HSE06 on r2SCAN+rVV10 geometries gives cubic zinc-blende ZnS with 16.7% of the cations substituted by Ca (0 GPa, Zn40Ca8S48 quasirandom supercell, single configuration) (remark: this method missed its lab check) a calculated electronic band gap (counting any defect levels) of 3.44 eV.
B3LYP-D4/C-PCM with 12 explicit outer waters predicts that aqueous-phase [Ba(C6H6O7)(H2O)8] (bicapped square antiprismatic, singlet, ligand bound by 1 alcohol OH and 1 carboxyl O, protonated at carboxyl O and coordinated alcohol O; ligand, in any protonation state: citrate) has an average Ba–O(carboxyl) bond length of 2.742 Å, a d_mean(Ba–OH_alc) of 2.852 Å, an average Ba–OH₂ bond length of 2.962 Å, a n_HB donated to outer-shell waters of 10 and a number of H-bonds accepted by the solute from the outer waters of 9.
HSE06 ΔSCF on r2SCAN+rVV10 geometries gives a surface O atom (bonded to H and Ge, and to Mo of the adsorbate; donating an H bond to O; 0.1 Å below the adsorbate-free surface's top heavy atom) beside intact adsorbed MoO2Cl2 on Ge(100)-(2×1), with one OH and one H on each dimer, and every OH on the same side of the row (coverage 0.78 per nm²) (remark: its lab check passed, but had no case like this) an O 1s binding energy (referenced to the vacuum level of the adsorbate-free surface, calibrated to one measured line) of 536.82 eV.
GGA-PBEsol predicts that a 4-atom Re cluster on β-Si3N4(10-10) with 4.5 NH2 and 4.5 NH per nm² (lowest form found, unreacted with the surface) (remark: the same calculation in r2SCAN+rVV10 missed its lab check; may include a change of the surface itself; rests on an intact structure that is metastable against reacting with the surface; the program warned about an electronic state) has a detachment energy of one atom to an isolated adatom of 6.31 eV.